According to HSE06, Li4CoFe3(PO4)4 in Pm has a theoretical energy band gap of 3.4 eV.

According to HSE06, CsTl2OsCl8 in P2/m has a theoretical minimum direct band gap of 0.86 eV.